Calculated properties

Q: What does DFT-r2SCAN give for zinc-blende beryllium polonide (F-43m)?
A: The magnetic moment per atom is 0.00 μB/atom.

Q: What does r2SCAN+rVV10 give for LiBSe₂ (I-42d)?
A: The magnetic moment per atom is 0.00 μB/atom.

Task: estimate the DFT-r2SCAN result for ZrVW (Imma) (remark: the magnetic order is undecided).
Answer: magnetic moment per atom 0.00 μB/atom

Q: What does HSE06+D3 give for ThTe₃ (thorium tritelluride) (P2₁/m)?
A: The magnetic moment per atom is 0.00 μB/atom.